First-principles data

## La₂Pd₂Pt(001) slab (space group Immm, #71), 4.0 Å film
HSE12s+SOC results
calculated electronic band gap: 0.00 eV

## Bi₂I₂STe (space group Pm, #6), 2D sheet, 2 layers
HISS+SOC results
calculated electronic band gap: 0.69 eV

## AlRu₃Sc₂(010) slab (space group Cmmm, #65), 6.6 Å film
HSE06 results
calculated electronic band gap: 0.00 eV

## BiIn₂Sr(001) slab (space group Pmmn, #59), 15.2 Å film
HSE06 results
calculated electronic band gap: 0.00 eV

## CoFeTa₄ (space group I422, #97)
HISS results
calculated electronic band gap: 0.00 eV

## BaYCo4P4 (space group P4/mmm), (101) surface, 10.6 Å film
HISS results
calculated electronic band gap: 0.00 eV

## FIRb, film, in (101) orientation,, about 8 Å thick (on the ordered crystal's own axes), with Na for the outermost Rb
HISS results
calculated electronic band gap: 2.96 eV

## AgScTe₂ (space group P2/m, #10)
r2SCAN results
calculated electronic band gap: 0.62 eV